compound & symmetry & system & functional & remark & result \\
\hline
La4CSe3 & P2/c & (110) surface, 10.7 Å film & GGA-PBEsol & - & calculated band-gap energy 0.00 eV \\
InAu2Zr3 & P4/mmm & hafnium on the zirconium site (Hf_Zr) (next to 4 Au, 4 In and 4 Zr), 1-in-12 replacement & HSE03 & - & DOS near E_F (about ±0.4 eV) 0.773 states/eV per atom \\
MoBr2Cl2 & C2/m & - & MS2 & doubtful: it includes the strain energy of another functional's geometry & formation energy from the elements -0.76 eV atom⁻¹ \\
Al4GaInSc6N12 & Cm & - & WC & doubtful: it includes the strain energy of another functional's geometry & formation energy from the elements -1.56 eV atom⁻¹ \\